[r²SCAN] tetragonal Sr4PdPt in P4/mmm: C11 = 50.8 GPa, C12 = 39.3 GPa, C13 = 10.4 GPa, C33 = 78.8 GPa, C44 = 5.5 GPa, C66 = 34.5 GPa
[r2SCAN+rVV10] tetragonal Ba3Mn2S6 in I4/mmm: C11 = 90.2 GPa, C12 = 48.6 GPa, C13 = 34.1 GPa, C33 = 83.3 GPa, C44 = 20.4 GPa, C66 = 31.6 GPa
[r²SCAN] tetragonal TiCr2B2 in I4/mmm (remark: elastically unstable): C11 = 299 GPa, C12 = 330 GPa, C13 = 127 GPa, C33 = 574 GPa, C44 = 188 GPa, C66 = 212 GPa
[r2SCAN+rVV10] triclinic BaP15 in P-1: C11 = 45.8 GPa, C12 = 30.8 GPa, C13 = 18.1 GPa, C22 = 122 GPa, C23 = 14.9 GPa, C33 = 37.0 GPa